Calculated properties

1. Al3PAs2 (space group P3m1): GGA-PBE low-frequency dielectric constant 11.2
2. MgTeO4 (space group Cmcm): GGA-PBEsol (remark: without LO-TO splitting) highest phonon wavenumber at q = 0 (without LO–TO splitting) 833 1/cm
3. Ga<sub>2</sub>TeSe (space group R3m, #160): PBE+D3(BJ) mean atomic volume 27.0 A^3/atom
4. ScBi<sub>2</sub>FeO<sub>6</sub> (space group R3, #146), -1.2% uniaxial strain along [0001]: GGA-PBEsol net spin moment 0.50 μB per atom